Simulation summary

We ran DFT-LDA on C15 ScNi₂ and found that its mean density of states in a window of roughly ±0.2 eV centred on EF is 0.663 states/eV per atom. We ran GGA-PBEsol on tantalum phosphide [P6̄2m] and found that its mean density of states in a window of roughly ±0.2 eV centred on EF is 0.351 states/eV per atom. When TiMoGe₂ [P6̄m2] (+1.6% biaxial strain in the (0001) plane) is calculated with PBEsol+SOC, the mean density of states in a window of roughly ±0.2 eV centred on EF is 0.669 states/eV per atom and the average vF is 3.442 10⁵ m/s. We ran GGA-PBEsol on MnPd₂As [Fm3̄m] and found that its mean density of states in a window of roughly ±0.2 eV centred on EF is 0.380 states/eV per atom, its average vF is 5.539 10⁵ m/s, its spin polarization near EF is 10.79 % and its max. atomic spin moment ms is 3.853 Bohr magnetons. When a sheet of HfMoS₄ is calculated with GGA-PBE, the mean density of states in a window of roughly ±0.2 eV centred on EF is 0.525 states/eV per atom. When CuSn [P63/mmc] (on the lattice of AuSn) is calculated with GGA-PBEsol, the mean density of states in a window of roughly ±0.2 eV centred on EF is 0.403 states/eV per atom, the average vF is 10.19 10⁵ m/s, the VRH shear modulus G is 18.75 GPa, the Young's modulus E in the Hill approximation is 45.10 GPa, the single-crystal elastic constant C11 is 53.99 GPa and the single-crystal elastic constant C12 is 20.63 GPa. We ran revPBE on PdNi₃ [P4/mmm] (-3.6% uniaxial strain along [110], other dimensions held) and found that its mean density of states in a window of roughly ±0.2 eV centred on EF is 1.682 states/eV per atom, its spin polarization near EF is -78.96 % and its max. atomic spin moment ms is 0.730 Bohr magnetons. We ran PBEsol+D3(BJ) on PbGeCS [P3m1] (-0.5% biaxial strain in the (0001) plane) (remark: doubtful) and found that its mean density of states in a window of roughly ±0.2 eV centred on EF is 0.102 states/eV per atom. When alpha-SnO [P4/nmm] is calculated with DFT-LDA, the mean density of states in a window of roughly ±0.2 eV centred on EF is 0.054 states/eV per atom. When Li4NiHg2Sn [R3m] is calculated with WC, the mean density of states in a window of roughly ±0.2 eV centred on EF is 0.338 states/eV per atom. We ran DFT-LDA on Ba₂RuNbO₆ [P4/mmm] (-1.5% biaxial strain in the (110) plane) and found that its mean density of states in a window of roughly ±0.2 eV centred on EF is 0.423 states/eV per atom, its spin polarization near EF is -0.93 % and its max. atomic spin moment ms is 0.195 Bohr magnetons. We ran GGA-PBEsol on Fe₂CoPt₅ [P4/mmm] (on the lattice of Fe2CoNi5) (remark: doubtful) and found that its mean density of states in a window of roughly ±0.2 eV centred on EF is 0.995 states/eV per atom. When RbKRhF₆ [F4̄3m] is calculated with r2SCAN meta-GGA, the mean density of states in a window of roughly ±0.2 eV centred on EF is 0.805 states/eV per atom, the spin polarization near EF is -100 % and the max. atomic spin moment ms is 0.704 Bohr magnetons. We ran rVV10 on Ge₂C₃ [R3m] and found that its mean density of states in a window of roughly ±0.2 eV centred on EF is 0.158 states/eV per atom. We ran r2SCAN+rVV10 on NbWS₄ [P6̄m2] and found that its mean density of states in a window of roughly ±0.2 eV centred on EF is 0.437 states/eV per atom. We ran revTPSS on NiAs-type cobalt(II) sulfide [P6₃/mmc] and found that its mean density of states in a window of roughly ±0.2 eV centred on EF is 0.739 states/eV per atom and its average vF is 2.845 10⁵ m/s.